At the DFT (r2SCAN) level, Pd2Zn5 (C2/c, No. 15) shows a nearest-neighbour Pd–Zn distance of 2.60 Å.
At the r2SCAN+rVV10 level, Rb3K2AgI6 (C2/m, No. 12) shows a nearest-neighbour Ag–I distance of 3.16 Å, a nearest-neighbour K–I distance of 3.46 Å and a nearest-neighbour Rb–I distance of 3.56 Å.
According to DFT (r2SCAN), Y2FeRh4B4 (Fmmm, No. 69) has a nearest-neighbour Fe–B distance of 2.01 Å, a nearest-neighbour Rh–B distance of 2.14 Å and a nearest-neighbour Y–B distance of 2.95 Å.
According to DFT (r2SCAN), Ca3Ir4Ge4 (Immm) has a nearest-neighbour Ir–Ge distance of 2.39 Å, a nearest-neighbour Ca–Ir distance of 3.16 Å and a nearest-neighbour Ca–Ge distance of 3.18 Å.
At the DFT (r2SCAN) level, Ni2Rh5Pt2 (C2/m, No. 12) shows a shortest Pt–Pt distance of 2.63 Å, a nearest-neighbour Ni–Rh distance of 2.64 Å and a shortest Rh–Rh distance of 2.66 Å.
According to r2SCAN+rVV10, Tb6FeBi2 (P-62m, No. 189) has a nearest-neighbour Tb–Fe distance of 2.86 Å and a nearest-neighbour Tb–Bi distance of 3.27 Å.
According to DFT (r2SCAN), CsTlPbF4 (I4mm, No. 107) has a nearest-neighbour Pb–F distance of 2.27 Å, a nearest-neighbour Tl–F distance of 2.45 Å and a nearest-neighbour Cs–F distance of 2.79 Å.
At the DFT (r2SCAN) level, Pd6AuGa2 (Fmmm, No. 69) shows a nearest-neighbour Pd–Ga distance of 2.60 Å and a nearest-neighbour Pd–Au distance of 2.70 Å.
At the r2SCAN+U level, Li2Mn3SbO8 (C2/m) shows a nearest-neighbour Li–O distance of 1.91 Å, a nearest-neighbour Mn–O distance of 1.91 Å and a nearest-neighbour Sb–O distance of 1.94 Å.
According to DFT (r2SCAN), Na5CuO2Se (P4/mmm) has a nearest-neighbour Cu–O distance of 1.78 Å, a nearest-neighbour Na–O distance of 2.30 Å and a nearest-neighbour Na–Se distance of 3.05 Å.
At the DFT (r2SCAN) level, CsLiMoO4 (cesium lithium molybdate) (F-43m, No. 216) shows a nearest-neighbour Mo–O distance of 1.76 Å, a nearest-neighbour Li–O distance of 1.88 Å and a nearest-neighbour Cs–O distance of 3.50 Å.
At the DFT (r2SCAN) level, YPtZn2Al (Imm2, No. 44) shows a nearest-neighbour Pt–Al distance of 2.50 Å, a nearest-neighbour Pt–Zn distance of 2.51 Å, a shortest Zn–Zn distance of 2.52 Å and a nearest-neighbour Y–Pt distance of 3.08 Å.
According to DFT (r2SCAN), Pd2InS3 (P-3m1, No. 164) has a nearest-neighbour Pd–S distance of 2.37 Å and a nearest-neighbour In–S distance of 2.74 Å.
According to DFT (r2SCAN), Ag3PuBr2F6 (C2/m, No. 12) has a nearest-neighbour Pu–F distance of 2.08 Å, a nearest-neighbour Ag–F distance of 2.51 Å and a nearest-neighbour Ag–Br distance of 2.57 Å.
At the DFT (r2SCAN) level, Mg5Cu2Ga5 (C2/m, No. 12) shows a nearest-neighbour Cu–Ga distance of 2.44 Å, a shortest Ga–Ga distance of 2.56 Å and a nearest-neighbour Mg–Cu distance of 2.76 Å.
According to r2SCAN+rVV10, C14H2F10N2 (P21/c, No. 14) has a nearest-neighbour C–H distance of 1.09 Å, a nearest-neighbour C–N distance of 1.29 Å, a nearest-neighbour C–F distance of 1.33 Å and a shortest C–C distance of 1.38 Å.
According to r2SCAN+rVV10, AgUI6 (P-31m, No. 162) has a nearest-neighbour U–I distance of 2.93 Å and a nearest-neighbour Ag–I distance of 3.00 Å.
At the DFT (r2SCAN) level, SrYAu2 (P4/mmm) shows a nearest-neighbour Y–Au distance of 3.04 Å and a nearest-neighbour Sr–Au distance of 3.39 Å.
At the DFT (r2SCAN) level, Rb4HgF6 (R-3c, No. 167) shows a nearest-neighbour Hg–F distance of 2.32 Å and a nearest-neighbour Rb–F distance of 2.75 Å.
At the DFT (r2SCAN) level, CsAgTcF6 (P-31c, No. 163) shows a nearest-neighbour Tc–F distance of 1.95 Å, a nearest-neighbour Ag–F distance of 2.47 Å and a nearest-neighbour Cs–F distance of 3.00 Å.
According to DFT (r2SCAN), La4NS3 (I4/mmm, No. 139) has a nearest-neighbour La–N distance of 2.53 Å and a nearest-neighbour La–S distance of 2.86 Å.
At the DFT (r2SCAN) level, LaCuZn2Al (Imm2) shows a nearest-neighbour Cu–Al distance of 2.49 Å, a nearest-neighbour Cu–Zn distance of 2.49 Å and a nearest-neighbour La–Zn distance of 3.22 Å.
According to r2SCAN+rVV10, Li2UI6 (P-31m, No. 162) has a nearest-neighbour Li–I distance of 2.99 Å and a nearest-neighbour U–I distance of 3.01 Å.
According to DFT (r2SCAN), Ba2LaRh (R3m) has a nearest-neighbour La–Rh distance of 2.81 Å, a nearest-neighbour Ba–Rh distance of 3.18 Å and a shortest Ba–Ba distance of 4.33 Å.